Calculated properties

Formula & System & Functional & Remark & Formation energy at charge -1 [eV] \\
\hline
one Cl atom replacing one O atom in amorphous In-Ga oxide (In:Ga atomic ratio 1:5) & site: O, original coordination: 2 Ga (1.85, 1.86 Å) + 1 In (2.18 Å), Fermi level: CBM, reference states: ½Cl₂ and ½O₂ & HISS & a learned potential made the glass; not checked against measurements; one site in one model; includes a lasting rearrangement of the glass & 3.36 \\